First-principles data

DFT (r2SCAN) run on IrTc (space group P-6m2) finished: reflectance (450 nm) = 68 %, reflectance (550 nm) = 70 %, reflectance (633 nm) = 67 %, reflectance (650 nm) = 66 %